Computed values

pseudobrookite-type Sc2TiO5 (temperature: 300) was studied in Boltzmann equation in the hybrid HSE06, where its mean lattice thermal conductivity in HSE06 at 300 K equals 9.4 W/(m K), its lattice thermal conductivity in its worst direction at 300 K by the Boltzmann equation in HSE06 equals 8.73 W/(m K), its ratio of the best direction's lattice thermal conductivity to the worst's at 300 K by the Boltzmann equation in HSE06 equals 1.12, its mean width of the phonons, as a share of their frequency, in HSE06 at 300 K equals 2.5 % and its share of the lattice thermal conductivity that is tunnelling between modes at 300 K by the Boltzmann equation in HSE06 equals 7.44 %.